First-principles data

Crystal	Symmetry	System	Method	Calculated largest eigenvalue gap in the neighborhood of the Fermi level [eV]	Calculated occupied-unoccupied gap [eV]
KBS2	R-3c	Cs substituting for K, 1 in 6	B3PW91	4.211	4.211